DFT results

Q: What does rMS-RPBEl give for chalcopyrite CuTlTe₂ (-1% biaxial strain parallel to (001))?
A: The computed band gap E_g is 0.00 eV.
In the lab, unstrained CuTlTe2 (phase not stated) shows a band gap of 0.9 eV.

Task: estimate the PBEsol result for K₂LiI₂Br (space group No. 71) (remark: doubtful).
Answer: orientationally averaged effective hole mass (harmonic average) 1.268 m_e

Q: What does PET-MAD-S 1.6 (machine-learned potential) give for In₃Al₂Sb₂As₃ (space group No. 160) (uniaxial strain ∥ [1-100]: +2%)?
A: The softest optical mode frequency at q = 0 (negative if unstable) is 30.11 cm^-1.

Q: What does PBEsol give for ZnIn₄Sb₄S (space group No. 160)?
A: The volume per atom is 31.8 A^3/atom.

Q: What does PET-OMAD-S (machine-learned potential) give for Ti₃InN (space group No. 221)?
A: The polycrystalline longitudinal sound velocity is 5.739 km/s, the polycrystalline shear wave velocity is 2.703 km/s and the Debye temperature (elastic) is 373.2 K.

Q: What does HISS give for rock-salt InN (space group No. 225) (uniaxial strain ∥ [111]: +1%)?
A: The computed minimum direct band gap is 2.912 eV, the strain energy is 1.404 meV atom⁻¹ and the stress along the uniaxial loading direction (positive for tension) is 3.685 GPa.
Experiment gives unstrained InN (wurtzite, P63mc) a band gap of 0.7 eV (298 K, approximate).

Task: estimate the vdW-DF2 result for Zr₃S₅Se (space group No. 146).
Answer: computed band gap E_g 0.98 eV

Task: estimate the HSE06 result for ScAl₂ (space group No. 194).
Answer: volume per atom 18.1 A^3/atom

Q: What does LDA give for MgCuInTe3 (space group Cm)?
A: The E_form is -0.41 eV per atom.

Task: estimate the AM05 result for Ti2RuZn (space group P4/mmm).
Answer: average DOS within approximately ±0.2 eV of the Fermi level 0.436 states/eV per atom and average Fermi velocity 3.090 10⁵ m/s

Task: estimate the HSE06 result for Lu₂B (space group No. 225).
Answer: E_form -0.06 eV per atom

Task: estimate the PBEsol result for Fr₂KBiH₂F₄ (space group No. 139).
Answer: computed minimum direct band gap 2.358 eV

Q: What does PBEsol give for ScZnGa₅ (space group No. 123) (fixed YZnGa₅ cell)?
A: The bulk resistivity at room temperature is 26.5 μΩ·cm.

Task: estimate the HSE06+BSE result for BeZnS₂ (space group No. 115).
Answer: BSE refractive index at 589 nm 2.561

Q: What does PBEsol give for In₂Ga₃N₂As₃ (space group No. 44) (remark: without LO-TO splitting)?
A: The highest optical phonon frequency at Γ is 452 cm^-1.

Q: What does HSE06 give for MnCo₄Ga₃ (space group No. 166) (-2.4% biaxial strain parallel to (0001)) (remark: doubtful: the run may have ended in a false, metastable or unconverged electronic or spin state)?
A: The average DOS within approximately ±0.2 eV of the Fermi level is 0.432 states/eV per atom, the spin polarization P close to the Fermi level is -43.82 %, the maximum local spin moment is 3.881 μB, the strain energy is 11.50 meV atom⁻¹ and the half-trace of the in-plane stress tensor (compression negative) is -5.595 GPa.